HSE06 on r2SCAN geometries predicts that an O atom (neighbours In at 2.11 Å (which has 4 O), In at 2.14 Å (4 O), In at 2.20 Å (5 O), In at 2.32 Å (6 O); 3.58 Å from the defect) at an O vacancy holding one H (charge 0; as H on metal; the missing O was bonded to 2 In and 1 Zn; nearest metals In at 1.8 Å, In at 1.9 Å, Zn at 2.2 Å, Zn at 2.5 Å and In at 3.5 Å) in InGaZnO4 in a low-density amorphous state at 5.24 g/cm³ (remark: a learned potential made the glass; this form is never the stable one in HSE06) has a s-orbital spin population in the atom's PAW sphere of 0.005 electrons and a p spin population ρ_p inside the atom's PAW sphere of 0.041 electrons.
HSE06 on r2SCAN geometries gives a Ga atom (neighbours O at 1.80, 1.80 and 1.87 Å; nearest metal In at 2.99 Å; 2.08 Å from the defect) at an O vacancy (charge +1; the missing O was bonded to 1 In and 2 Ga; nearest metals Ga at 1.8 Å, Ga at 2.1 Å, In at 2.6 Å, Ga at 3.3 Å and Zn at 3.6 Å) in amorphous indium gallium zinc oxide with an atomic ratio of In:Ga:Zn = 3:2:1 (remark: a learned potential made the glass; it may ionize in a larger cell; this form is never the stable one in HSE06) a s-orbital spin population in the atom's PAW sphere of 0.018 electrons, a p spin population ρ_p inside the atom's PAW sphere of 0.024 electrons and a d-orbital spin population in the atom's PAW sphere of 0.009 electrons.